Zn substituting for Mn in L12 MnNi3 [Pm-3m] (1 in 8) was studied in SevenNet-0 (machine-learned potential), where its substitution energy equals 0.09 eV.
Within PET-OMat-S (machine-learned potential), a substitutional iron impurity at the nickel site (FeNi) in NiRh5Ta2 [#55] (substituted fraction x = 1/4) is found to have a substitution energy of 0.39 eV.
Within DFT-PBEsol, a substitutional arsenic impurity at the tellurium site (AsTe) in TlHgKTe [#216] (substituted fraction x = 1/8) is found to have a substitution energy of 1.89 eV.
V substituting for Mo (next to 6 Ge and 4 Si) in WMo2Ge3Si3 [Cm] (1 in 6) was studied in DFT-PBEsol, where its substitution energy equals 0.08 eV.
A substitutional bismuth impurity at the lead site (BiPb) (site 1 of 4) in Pb7S5Se2 [#12] (substituted fraction x = 1/21) was studied in hybrid DFT (HSE06) (remark: doubtful: it includes the strain energy of another functional's geometry), where its substitution energy equals 1.17 eV.
Within r2SCAN+rVV10, a substitutional germanium impurity at the aluminum site (GeAl) (next to 2 Co and 6 Fe) in Al2CoFe [#51] (substituted fraction x = 1/16) (remark: doubtful: it includes the strain energy of another functional's geometry) is found to have a substitution energy of 0.07 eV.
A substitutional hafnium impurity at the zirconium site (HfZr) in Zr3YN4 [#221] (substituted fraction x = 1/12) was studied in DFT-PBEsol, where its substitution energy equals 0.09 eV.
Within MACE-MPA-0 (machine-learned potential), a substitutional indium impurity at the rhodium site (InRh) in Rh3W [#194] (substituted fraction x = 1/18) is found to have a substitution energy of 1.26 eV.
Within DFT-PBEsol, a substitutional tellurium impurity at the antimony site (TeSb) in Ca3NSb [#194] (substituted fraction x = 1/6) is found to have a substitution energy of 0.06 eV.
A substitutional arsenic impurity at the phosphorus site (AsP) (site 3 of 3) in Al4InP3Sb2 [#8] (substituted fraction x = 1/9) was studied in DFT (LDA) (remark: doubtful: it includes the strain energy of another functional's geometry), where its substitution energy equals 0.20 eV.
A substitutional lead impurity at the copper site (PbCu) in Cu2CaO3 [#59] (substituted fraction x = 1/16) was studied in BEEF-vdW (remark: doubtful: it includes the strain energy of another functional's geometry), where its substitution energy equals 0.11 eV.
Within hybrid DFT (HSE06), a substitutional yttrium impurity at the calcium site (YCa) in Al4Pd3Ca2Ge [#115] (substituted fraction x = 1/8) is found to have a substitution energy of -0.73 eV.
Within PET-OMat-S (machine-learned potential), a substitutional lead impurity at the tantalum site (PbTa) in TaLaBa2O6 [#12] (substituted fraction x = 1/4) is found to have a substitution energy of 8.38 eV.
A substitutional germanium impurity at the bismuth site (GeBi) (6-fold site) in Bi4Ba3Li4 [#12] (substituted fraction x = 1/12) was studied in DFT-PBEsol, where its substitution energy equals 1.60 eV.
Within PET-OMat-S (machine-learned potential), a substitutional antimony impurity at the nickel site (SbNi) in NiSe [#166] (substituted fraction x = 1/14) (remark: doubtful: it includes the strain energy of another functional's geometry) is found to have a substitution energy of 1.11 eV.
Within DFT (r2SCAN), Se substituting for S (next to 2 In, 3 Na and 1 Tl) in Na2TlInS4 [P2/m] (1 in 16) is found to have a substitution energy of 0.22 eV.
Within DFT (r2SCAN), a substitutional niobium impurity at the scandium site (NbSc) (site 3 of 3) in Cu4Sc3Y [#123] (substituted fraction x = 1/12) is found to have a substitution energy of 1.16 eV.
Si substituting for Bi in K2AuBi [Cmcm] (1 in 8) was studied in DFT (r2SCAN), where its substitution energy equals 1.37 eV.
A substitutional zirconium impurity at the scandium site (ZrSc) in InSc [#123] (substituted fraction x = 1/16) was studied in hybrid DFT (HSE06), where its substitution energy equals 0.25 eV.
A substitutional cesium impurity at the barium site (CsBa) in MgCa2Ba [#12] (substituted fraction x = 1/8) was studied in hybrid DFT (HSE06), where its substitution energy equals 1.26 eV.
Within optPBE-vdW, Zn substituting for Ga (next to 1 In, 1 S and 2 Se) in a sheet of InGa3Se3S (1 in 12) (remark: doubtful: it includes the strain energy of another functional's geometry) is found to have a substitution energy of 0.66 eV.
Cl substituting for Se in Sb2S2Se [R3m] (1 in 7) was studied in HSE06+D3(BJ) (remark: doubtful: it includes the strain energy of another functional's geometry), where its substitution energy equals 0.11 eV.
Within r2SCAN+D3(BJ)-ATM+SOC, a substitutional nitrogen impurity at the sulfur site (NS) (site 2 of 4) in SnTiZr2S8 [#10] (substituted fraction x = 1/16) (remark: doubtful: it includes the strain energy of another functional's geometry) is found to have a substitution energy of 2.03 eV.
A substitutional mercury impurity at the indium site (Hg_In) in InV4C2Sb [#187] (substituted fraction x = 1/4) was studied in DFT-PBEsol, where its substitution energy equals 0.15 eV.
Within DFT-PBEsol, a substitutional cadmium impurity at the tin site (CdSn) in SnPd5Ge [#123] (substituted fraction x = 1/4) is found to have a substitution energy of 0.92 eV.
Hf substituting for U in UCu2Ge2 [I4/mmm] (1 in 5) was studied in PET-OMat-S (machine-learned potential), where its substitution energy equals 0.05 eV.
A substitutional cadmium impurity at the calcium site (CdCa) in RuCaBa2O6 [#225] (substituted fraction x = 1/4) was studied in DFT-PBEsol (remark: not the ground state), where its substitution energy equals 4.47 eV.
A substitutional vanadium impurity at the chromium site (site 1 of 2) in Cr2BiAgO8 [#82] (substituted fraction x = 1/8) was studied in r2SCAN+rVV10, where its substitution energy equals -0.89 eV.
A substitutional cadmium impurity at the silicon site (CdSi) in Zn2SiO4 [#122] (substituted fraction x = 1/4) was studied in PET-OMat-S+D3(BJ) (machine-learned potential), where its substitution energy equals 9.76 eV.
Within hybrid DFT (HSE06), a substitutional tantalum impurity at the titanium site (TaTi) in BiMoTi2 [#123] (substituted fraction x = 1/16) is found to have a substitution energy of 0.65 eV.
Within DFT-PBEsol, a substitutional phosphorus impurity at the nitrogen site (PN) (next to 3 Hf and 3 Zr) in ZrHf3C3N [#8] (substituted fraction x = 1/6) (remark: doubtful: it relaxed to a cell whose proportions differ from the given one's by over 8%) is found to have a substitution energy of 2.61 eV.
Within hybrid DFT (HSE06), Lu substituting for Ti in L12 TiIr3 [Pm-3m] (1 in 8) (remark: doubtful: it includes the strain energy of another functional's geometry) is found to have a substitution energy of 1.42 eV.